DFT results

When HgInAlTe4 (I-4) is calculated with HSE06, the theoretical smallest direct gap is 1.718 eV.

We ran PBEsol on SrSbP (P4/nmm, No. 129) and found that its formation energy is -0.69 eV per atom.

We ran PBE on ordered Ga0.5Al0.5N (P3m1, No. 156) (-2% uniaxial strain along [1-100]) and found that its mean transverse strain is 0.482 %.

We ran LDA on Ge2Si (I-4m2, No. 119) (+1% biaxial strain in the (001) plane) and found that its volume is 21.8 Å³ per atom.

We ran HSE06@PBE on HgBr (mercurous bromide) (I4/mmm, No. 139) and found that its theoretical smallest direct gap is 3.353 eV.

When AuCuSn2 (P-3m1) (+2.4% uniaxial strain along [0001]) is calculated with PBE, the density of states within about 0.2 eV of the Fermi level is 0.328 states/eV per atom and the mean Fermi velocity is 11.54 10⁵ m/s.

We ran PET-MAD-S 1.6 (machine-learned potential) on ordered In0.25Al0.75Sb (Amm2, No. 38) and found that its volume is 30.8 Å³ per atom.

We ran PBE on Zn2SnGeO6 (R3, No. 146) and found that its hole mass (harmonic mean over directions) is 2.339 m_e.

We ran PBEsol on GaAl2N3 (P3m1, No. 156) (+1% uniaxial strain along [0001]) and found that its mean transverse strain is -0.160 %.

When PtCoCuAl (P4mm, No. 99) (on the lattice of TiCoCuAl) is calculated with PBEsol, the theoretical band gap is 0.00 eV.

We ran r2SCAN on La5YO9 (P3m1, No. 156) (remark: doubtful) and found that its mean electron effective mass is 1.43 electron masses.

We ran PBEsol on GeSiO4 (Cmmm) (at 6 GPa) and found that its lowest optical phonon at the zone centre (negative if imaginary) is 172.7 cm⁻¹ and its mean electronic relative permittivity is 3.825.

When Li2MgI4 (P-42m, No. 111) is calculated with PET-OMAD-S (machine-learned potential) (remark: without LO-TO splitting), the highest zone-center phonon frequency is 305 cm⁻¹.

When ScY2AlN4 (Cmmm, No. 65) is calculated with vdW-DF-cx, the volume is 12.6 Å³ per atom.

We ran PBE+D3(BJ)+SOC on MoReS2Se2 (P-6m2, No. 187) (+1% uniaxial strain along [1-100]) and found that its density of states within about 0.2 eV of the Fermi level is 0.434 states/eV per atom, its energy relative to the unstrained cell is 1.020 meV/atom and its uniaxial stress, positive in tension is 1.603 GPa.

When a sheet of ZrSnSe4 (+0.75% biaxial strain in its plane) is calculated with HSE06, the theoretical band gap is 0.41 eV.